Computed values

Formula	Space group	Method	Occupation n_2p per O atom	Occupied O 2p band center relative to the valence band maximum [eV]
Bi₂K₄O₅	P1̄	r2SCAN	5.1	-1.38